* rutile germania, Fe(Ge), charge +1, spin 3/2, about D2h symmetry, nucleus: Ge with 6 O at 1.86 to 1.90 Å, 2.89 Å from the atom with the most spin, mean of 2 alike: HSE quadrupole coupling eQVzz/h of ⁷³Ge 14.1 MHz, field-gradient asymmetry η 0.17, net spin on the atom (in its Voronoi cell) 0.007 electrons, net s spin on the atom (in its PAW sphere) 0.004 electrons, net p spin on the atom (in its PAW sphere) 0.005 electrons